Crystal & Space group & Case & Method & Remark & Theoretical minimum direct energy gap [eV] \\
\hline
TlTaO4 & Cmc21 & -1.6% biaxial strain in the (001) plane & PBE & - & 1.224 \\
Si$_{2}$GeO$_{6}$ & C2 & - & HSE06 & - & 6.884 \\
Li$_{2}$PtC$_{2}$ & P-3m1 & uniaxial strain ∥ [11-20]: +0.5% & r²SCAN & doubtful: the gap is so narrow that the bands may be crossed or inverted & 0.210 \\
NaBeAs & P6$_{3}$/mmc & - & HSE06@PBE & - & 2.032 \\